Simulation summary

formula & method & remark & electronic dielectric constant & static dielectric constant \\
\hline
amorphous Si47Te27Se26 & r2SCAN+rVV10 & a learned potential made the glass & 7.61 & 9.65 \\